Computed values

Al(CH3CH(CH2)CH3)(acac)_ads → Al(CH3CH(CH2)CH3)_ads + acac_ads on an IrAl(110) slab with a mixed Al/Ir surface layer, acac: acetylacetonate / rev-vdW-DF2 (remark: this method puts whole depositions too far uphill) / ΔE_rxn (species adsorbed separately): 0.91 eV
reaction Al(N(CH3)2)(MeCp)* → Al(N(CH3)2)* + (MeCp)* on Al/Sc-terminated Al3Sc(111) / harmonic transition-state theory on r2SCAN+rVV10//rev-vdW-DF2 (remark: the same calculation in rev-vdW-DF2 missed its lab check on barriers; the surface itself rearranges) / log10 of the forward rate coefficient in s⁻¹ at 200 °C: 8.7 / log10 of the forward rate coefficient in s⁻¹ at 300 °C: 9.4 / log10 of the forward rate coefficient in s⁻¹ at 400 °C: 9.8 / log₁₀(k_−1/s⁻¹), reverse step, per site with θ = 1 for each reacting adsorbate, T = 300 °C: 6.1
pair of neutral Cl and Ca atoms in vacuum, classical trajectories on the repulsive branch of the lowest potential curve found, at the stated c.m. energy / scalar-relativistic PBE0 (remark: not checked against measurements) / σm at 100 eV: 3.51 Å² / σm at 300 eV: 2.01 Å² / σm at 1000 eV: 0.900 Å² / σm at 3000 eV: 0.391 Å²
gaseous Si(NH3), name: amminesilicon / B2GP-PLYP-D3(BJ)//ωB97X-D3(BJ) (remark: the singlet is spin-contaminated, so the true gap is probably about twice this) / singlet–triplet electronic energy gap (ES − ET): 0.27 eV
the gas-phase dissociative electron attachment e⁻ + C2F5I → C2F5 + I⁻, parent molecule: pentafluoroiodoethane / CCSD(T)//ωB97X-D3(BJ) (remark: not checked against measurements) / 0 K thermochemical threshold energy: -0.73 eV
the gas-phase dissociation Mg(NEtMe)(OH)⁻ → Mg(NEtMe)⁻ + OH / ωB97M-V//ωB97X-D3(BJ) (remark: not checked against measurements) / dissociation energy at 0 K: 3.80 eV
isolated slab with 4 metal-atom layers built from bulk ferroelectric Pca21 Hf0.5Zr0.5O2 in the (011) orientation, polar direction c, Hf/Zr/Hf/Zr plane sequence, per 37 Å² cell the positive face gains 1 F⁻ and the negative face has as many O replaced with F / r2SCAN on r2SCAN+rVV10 geometries (remark: not checked against measurements) / specific surface energy (mean of both faces, relative to the crystal and free HF and H2O at 0 K): 0.86 J/m2 / ΔE vs. bulk m-phase (P21/c) and free HF and H2O at 0 K: 558.4 meV per cation / E_rel of the parent crystal (reference: bulk monoclinic P21/c): 54.6 meV per cation / total-energy change from the pristine slab per charge pair introduced at the surfaces, with HF as reactant and H2O as product (negative = exothermic): -4.290 eV / ΔE_vac (P+ surface minus P− surface): 1.88 eV
thermal ALD of Ir on Ir(111) from Ir(acac)(CO)2, then chd, doses: 10 Pa for 2 s then 100 Pa for 10 s, with 5 s purges, acac: acetylacetonate, chd: 1,3-cyclohexadiene / a mean-field microkinetic model on optB88-vdW//rev-vdW-DF2 (worse than guessing on published processes) (remark: this model missed its lab check; the model has no sink for the precursor's carbon, so any that stays limits growth; no growth of Ir, with solid C favoured; that may be false, as this functional puts deposition too far uphill; not yet steady; a gap in growth may be false, as a full layer can jam in the model) / net Ir growth per cycle at 400 °C: 0.019 atoms/nm²
monoclinic Ga2O3, N replacing O, 4i Wyckoff site, 3 Ga neighbours, mean distance 1.87 Å / DD-RSH-CAM (remark: this method missed its lab check on levels) / spectral width of the emission at T = 300 K (h⁺ capture, initial q = -1): 0.68 eV
gaseous SeF5, name: selenium pentafluoride / binary-encounter-Bethe (BEB) theory on Hartree-Fock orbitals with an ωB97M-V threshold (remark: not checked against measurements) / peak value of the total electron ionisation cross-section Q_ion: 7.20 Å² / electron energy at the peak of the ionisation cross section: 125 eV
(101) surface of α-cristobalite SiO2 with 4.9 Q³ silanols/nm², band of the antisymmetric C-H stretch of CH3 bonded to N (the higher in wavenumber of 2 such; 3 modes per cell) at the reacting site after the step O-H* + HfCp(NMe2)3 → O-Hf(C5H5)(NMe2)2* + HNMe2, in-plane cell area of 1.6 nm² / DFT (PBEsol) (remark: not checked against measurements; the product may have lower forms) / integrated IR absorption intensity per cell, polarised along the surface normal: 4.9 km/mol
hydroxyl-covered monoclinic ZrO2(-111) with a bridging OH density of 4.5 × 10¹⁴ cm⁻², surface Zr atom (bonded to 7 O, and to N of the adsorbate; 1.2 Å below the adsorbate-free surface's top heavy atom) beside the adsorbed product of the step O-H* + SiH2(NEt2)2 → O-SiH2(NEt2)* + HNEt2, adsorbed at an areal density of 0.75/nm² / HSE06 ΔSCF on r2SCAN+rVV10 geometries (remark: its lab check passed, but had no case like this; its calibration, in a metal, may not carry over; the product may have lower forms; less sure for a transition metal in a compound) / binding energy Eb of the zirconium 3d5/2 level with respect to the vacuum level of the surface without adsorbates (calibrated to one measured line): 186.56 eV
N on O's site in amorphous In-Ga oxide (In:Ga = 1:5), at an O site originally bonded to Ga at 1.80 Å, Ga at 1.85 Å, Ga at 1.95 Å / HSE06 hybrid DFT (remark: a learned potential made the glass; not checked against measurements, and a related check on crystals missed; the RPA puts such levels lower in energy; one site in one model) / (+/−) charge transition level below the CBM: 1.40 eV
CH3Cl adsorbed on Si-terminated HfSi(210) (axes b < c < a) / detailed balance with unit sticking on r2SCAN+rVV10//rev-vdW-DF2 (remark: the same calculation in rev-vdW-DF2 missed its lab check on binding energies) / desorption rate constant at 200 °C, log10(k/s⁻¹): 6.7 / desorption rate constant at 300 °C, log10(k/s⁻¹): 8.1 / desorption rate constant at 400 °C, log10(k/s⁻¹): 9.1
AlH3(N(CH3)3)* → AlH3* + N(CH3)3* on Al/Rh-terminated RhAl(110) / harmonic transition-state theory on optB88-vdW//rev-vdW-DF2 (remark: the same calculation in rev-vdW-DF2 missed its lab check on barriers; it probably has a faster way to split) / log10 of the forward rate coefficient in s⁻¹ at 200 °C: 5.2 / log10 of the forward rate coefficient in s⁻¹ at 300 °C: 6.8 / log10 of the forward rate coefficient in s⁻¹ at 400 °C: 7.9 / log₁₀(k_−1/s⁻¹), reverse step, per site with θ = 1 for each reacting adsorbate, T = 300 °C: 8.4 / reactive sticking coefficient at 300 °C (log10): 0.0
otherwise H-passivated Si(001)-2×1 surface, reaction PH3(g) → PH2* + H* (dissociative adsorption) at the two atoms of one dimer (bare Ge and bare Ge), A = 2.36 nm² per surface cell / transition-state theory on rev-vdW-DF2//r2SCAN+rVV10 (remark: r2SCAN+rVV10 missed its lab check on barriers) / lg(k/s⁻¹), adsorbed state → TS, at 800 °C: 8.9 / lg(k/s⁻¹), adsorbed state → TS, at 1000 °C: 9.5
adsorbate-free Ru(0001), Cl atom (in Cl3W; bonded to W, and to 2 Ru of the surface) of the adsorbed product of the step WCl4* → WCl3* + Cl* (earlier: WCl5 dissociates at its bond to Cl), adsorbed at an areal density of 0.99/nm² / RPBE ΔSCF on r2SCAN+rVV10 geometries (remark: not checked against measurements; the product may have lower forms) / Cl 2p3/2 BE shift (after adding the work function of the surface without adsorbates, reference: Cl attached to H in HCl vapor): -3.46 eV
wurtzite AlN, Ba replacing Al / HSE06 hybrid DFT / nearest-neighbour Ba–N distance, charge state +2: 2.34 Å / displacement of Ba from the lattice site in charge state +2: 0.15 Å / nearest-neighbour Ba–N distance, charge state +1: 2.33 Å / displacement of Ba from the lattice site in charge state +1: 0.18 Å / nearest-neighbour Ba–N distance, charge state 0: 2.36 Å / displacement of Ba from the lattice site in charge state 0: 0.16 Å
gas-phase dissociative ionization e⁻ + RhMeF → RhF + CH3⁺ + 2 e⁻ / B2GP-PLYP-D3(BJ)//ωB97X-D3(BJ) (remark: not checked against measurements) / 0 K thermochemical threshold energy: 11.97 eV
aqueous oxidation of the Si-H bond of Si(SiH3)(NH2)(OH)-H (a cluster model of silicon with nitrogen) by HO2⁻, explicit solvation by 3 extra waters, 1 molar etchant, oxidation in more than one elementary step / ωB97M-V/C-PCM//B3LYP-D4 (remark: this method missed its lab check; probably overstates the barrier, as another protonated group would leave first; probably too high, as this functional overestimates saddles with a long O-O bond) / Δ‡G at 25 °C (greatest increase from the reactants or any preceding local minimum, counting those off the path): 50.3 kJ/mol / log10 of the per-bond transition state theory rate in s⁻¹ at 25 °C in 1 M etchant: 4.0
bare, unpassivated NiSi(010) (space group No. 62, Pnma setting, b shortest), F atom (bonded to Si of the surface; one of 2 alike) of reacted F2 (split into 2 × F (on Si)), adsorbed at an areal density of 0.89/nm² / r2SCAN ΔSCF on r2SCAN+rVV10 geometries (remark: its lab check passed, but had no case like this; the thin slab distorts; the surface is metastable, as it has a lower form; other products may be lower) / F 1s core-electron binding energy (CEBE) from EF on a scale anchored to one measured line: 684.99 eV
Mo (Im-3m), sheared along [1-11] on (110), cell otherwise free to relax / r2SCAN meta-GGA / E_strain at shear strain γ = 18.8%: 194.5 meV atom⁻¹ / E_strain at shear strain γ = 21%: 230.5 meV atom⁻¹ / E_strain at shear strain γ = 24.5%: 284.5 meV atom⁻¹
[In(NH2OH)(OH)(H2O)4]²⁺(aq), octahedral, singlet, ligand bound by 1 O on N, protonated at amine N; ligand, in any protonation state: hydroxylamine / B3LYP-D4/C-PCM with no outer waters / bond distance d(O–H) for the H with the most positive atomic charge: 0.973 Å / zero-point vibrational energy (ZPVE): 406.3 kJ/mol / CN_In: 6
a-InGaZnO (In:Ga:Zn = 2:1:2), pristine structure / r2SCAN with semicore states (remark: such values missed their lab check; a learned potential made the glass) / mean absolute C_Q(¹⁷O), avg. of 4 quenched samples: 3.17 MHz / ¹⁷O NMR quadrupolar coupling C_Q (mean absolute value, minimum over 4 melt-quench models): 3.04 MHz / mean absolute ¹⁷O quadrupolar coupling constant C_Q (maximum of 4 quenched samples): 3.37 MHz / scatter (1σ) of the mean size of the quadrupole coupling C_Q of ¹⁷O (over 4 quenched samples): 0.14 MHz / mean size of the quadrupole coupling C_Q of ⁶⁷Zn (mean over 4 quenched samples): 22.4 MHz / mean size of the quadrupole coupling C_Q of ⁶⁷Zn (lowest of 4 quenched samples): 20.2 MHz